Calculated properties

When Sb2O5 [Cmcm, orthorhombic] is calculated with r2SCAN, the formation energy is -1.3 eV/atom. Experimentally, Sb2O5 (C2/c) has a formation enthalpy of -971.9 kJ/mol, or -1.439 eV/atom (298 K).
We ran r2SCAN on SnP2N4 [Cmm2, orthorhombic] and found that its formation energy is -0.5 eV/atom.
We ran r2SCAN+rVV10 on CdLaTlSe3 [Cmcm, orthorhombic] and found that its formation energy is -1.3 eV/atom.
We ran r2SCAN on W4CaSr3Ba8O24 [P-1, triclinic] and found that its formation energy is -3.0 eV/atom.